Simulation summary

When a C atom (in C12H14Y; bonded to 3 H and C; one of 2 alike) of the adsorbed product of the step O-H* + Y(MeCp)3 → O-Y(MeCp)2* + MeCpH on α-cristobalite SiO2(101) with 4.9 single silanols per nm² (coverage 0.61 per nm²) is calculated with PBEsol ΔSCF on r2SCAN+rVV10 geometries (remark: not checked against measurements; the product may have lower forms), the core-level C 1s binding-energy shift (relative to C bonded to 3 H and C in gaseous Y(MeCp)3) is -0.58 eV.
When a nearest-neighbor Si(C)–P(C) pair in 4H-silicon carbide (space group P6_3mc) (4H polytype, charge +1, on the C site with 4 Si at 1.88 to 1.90 Å and the C site with 4 Si at 1.89 Å, atom: C with 4 Si at 1.87 to 1.91 Å, 3.1 Å from the defect) is calculated with HSE06 ΔSCF on r2SCAN geometries (remark: such values missed their lab check), the C 1s core-level shift relative to the same site in the perfect crystal is 0.49 eV and the C 1s core-level binding energy shift relative to the average over C sites in the perfect crystal is 0.51 eV.